{"formula": "SiTe", "sg": "Cmc21", "case": "scheme: MBD-FI, parts: layers", "xc": "HSE06+MBD-FI (on r²SCAN+rVV10's structures)", "E_exf (HSE06+MBD-FI) [meV Å⁻²]": 16.2}